r²SCAN+rVV10 predicts that a 5-atom Bi cluster on bare GaAs(110) (lowest heaped or upright form) has a shortest Bi-Bi distance within the cluster of 2.98 Å, a shortest distance to a surface As atom of 2.68 Å, a net Bader charge on the cluster of 0.40 e, a net Hirshfeld spin moment on the cluster of 0.7 μB and an adhesion energy against the free cluster frozen in this shape (positive if bound) of 5.36 eV.

r²SCAN+rVV10 gives the Bi_6 cluster on W(110) with a 1/2 ML (2×1) O overlayer in threefold hollows (most stable of the structures adsorbed flat) (remark: the flat form isn't level) a shortest Bi-Bi distance within the cluster of 3.00 Å, a shortest distance to a surface O atom of 2.63 Å, a net Bader charge on the cluster of 0.50 e, a net Hirshfeld spin moment on the cluster of 0.0 μB and an adhesion energy against the free cluster frozen in this shape (positive if bound) of 9.78 eV.

r²SCAN+rVV10 predicts that 5-atom Bi cluster on the Ir(111) surface (most stable of the structures adsorbed flat) has a shortest Bi-Bi distance within the cluster of 3.26 Å, a shortest distance to a surface Ir atom of 2.65 Å, a net Bader charge on the cluster of 2.22 e, a net Hirshfeld spin moment on the cluster of 0.0 μB and an adhesion energy against the free cluster frozen in this shape (positive if bound) of 17.36 eV.

r²SCAN+rVV10 predicts that a 6-atom Bi cluster on bare Ge(100), with buckled dimers (p(2×2)) (lowest flat-lying form) has a shortest Bi-Bi distance within the cluster of 3.01 Å, a shortest distance to a surface Ge atom of 2.73 Å, a net Bader charge on the cluster of 0.44 e, a net Hirshfeld spin moment on the cluster of 0.0 μB and an adhesion energy against the free cluster frozen in this shape (positive if bound) of 9.87 eV.